Simulation summary

| compound | symmetry | case | method | remark | result |
|---|---|---|---|---|---|
| Li2Mg | Cmcm, no. 63 | neutral antisite Li on the Mg sublattice (Li(Mg)), 36 atoms per supercell | rSCAN | - | D(E) averaged from about 0.4 eV below to about 0.4 eV above E_F 0.461 states/eV per atom |
| Ge2Se3S | C2 | - | PBE | doubtful: it includes the strain energy of another functional's geometry | mixing enthalpy with respect to I-42d GeSe2 and I-42d GeS2 1.994 meV per atom |
| Cd2Zn3S3Te2 | R3m, no. 160 | - | PET-OMat-S (machine-learned potential) | - | formation energy per atom -0.54 eV/atom |
| HfSc5FeSb2 | Amm2 | - | PBEsol | - | mean atomic volume 20.8 Å³/atom |
| NiAg | R-3m, no. 166 | - | PBE | - | a-axis lattice constant 2.741 Å; c 13.20 Å |
| In2ScGaAl4O12 | P1 | - | PBE | doubtful | hole conductivity effective mass (directional harmonic mean) 4.243 m_e |
| Cd2STe | P3m1 | - | HSE06 | - | calculated band gap E_g 0.97 eV |
| Al3P2As | Cm, no. 8 | - | PBE | - | mean atomic volume 21.8 Å³/atom |